r2SCAN+rVV10 run on NaBeF3 (R-3c) finished: lowest optical phonon frequency at Γ = 95 cm-1, highest Γ-point phonon frequency including LO–TO splitting = 1148 cm-1
r2SCAN run on RbNa2B3O6 (Cc, No. 9) finished: lowest optical phonon frequency at Γ = 50 cm-1
r2SCAN+rVV10 run on Rb2TeI2Br4 (I4/m, No. 87) finished: lowest optical phonon frequency at Γ = 26 cm-1, highest Γ-point phonon frequency including LO–TO splitting = 213 cm-1
r2SCAN+rVV10 run on Zn2(NO3)Cl3 (C2, No. 5) finished: lowest optical phonon frequency at Γ = 53 cm-1, highest Γ-point phonon frequency including LO–TO splitting = 1488 cm-1, mean polar phonon frequency = 87 cm-1
r2SCAN+rVV10 run on BiBr3 (R-3, No. 148) finished: lowest optical phonon frequency at Γ = 39 cm-1, highest Γ-point phonon frequency including LO–TO splitting = 186 cm-1, lowest principal static relative permittivity = 4.82
r2SCAN+rVV10 run on LiCaAs (Pnma) finished: lowest optical phonon frequency at Γ = 91 cm-1, highest Γ-point phonon frequency including LO–TO splitting = 399 cm-1
r2SCAN+rVV10 run on KHgScSe3 (Cmcm, No. 63) finished: lowest optical phonon frequency at Γ = 30 cm-1, highest Γ-point phonon frequency including LO–TO splitting = 265 cm-1
r2SCAN+U run on LuCrF6 (R-3, No. 148) finished: lowest optical phonon frequency at Γ = -72 cm-1, highest zone-centre vibrational wavenumber excluding the longitudinal-optical (LO) shift = 614 cm-1
r2SCAN+rVV10 run on RbSnBr3 (Imma) finished: lowest optical phonon frequency at Γ = -14 cm-1, highest Γ-point phonon frequency including LO–TO splitting = 165 cm-1
r2SCAN+rVV10 run on PbIF (Pnma, No. 62) finished: lowest optical phonon frequency at Γ = 34 cm-1, highest Γ-point phonon frequency including LO–TO splitting = 330 cm-1, mean polar phonon frequency = 61 cm-1
r2SCAN+rVV10 run on Rb2PdSe2 (Immm, No. 71) finished: lowest optical phonon frequency at Γ = 55 cm-1, highest Γ-point phonon frequency including LO–TO splitting = 244 cm-1
r2SCAN+rVV10 run on Na2AuSb (Cmcm, No. 63) finished: lowest optical phonon frequency at Γ = 42 cm-1, highest Γ-point phonon frequency including LO–TO splitting = 211 cm-1, mean polar phonon frequency = 100 cm-1
r2SCAN+rVV10 run on LaF3 (R-3c, No. 167) finished: lowest optical phonon frequency at Γ = 18 cm-1, highest Γ-point phonon frequency including LO–TO splitting = 481 cm-1
r2SCAN+rVV10 run on Li3Bi3Se2S4 (C2/m, No. 12) finished: lowest optical phonon frequency at Γ = -18 cm-1, highest Γ-point phonon frequency including LO–TO splitting = 316 cm-1
r2SCAN+rVV10 run on CdInGaSe4 (I-4, No. 82) finished: lowest optical phonon frequency at Γ = 60 cm-1, highest Γ-point phonon frequency including LO–TO splitting = 273 cm-1
r2SCAN+rVV10 run on hexagonal BaBr2 finished: lowest optical phonon frequency at Γ = 43 cm-1, highest Γ-point phonon frequency including LO–TO splitting = 164 cm-1, mean polar phonon frequency = 65 cm-1